First-principles data

Formula; Space group; Method; Formation energy [eV/atom]
Cu2Sr2O5; Pnma, No. 62; r2SCAN+U; -1.8